Calculated properties

HSE06 hybrid DFT gives Si on In's site near the interface of amorphous HfO2 on amorphous In2O3 (3.1 Å into the amorphous In2O3 from interface 1) (remark: one site in one model; a metastable level; the glass itself may hold the carrier; includes a wider rearrangement of the stack; this method missed its lab check) a (+3/+2) charge transition level above the a-In₂O₃ VBM of 2.03 eV and a (+2/+1) charge transition level above the a-In₂O₃ VBM of 0.67 eV.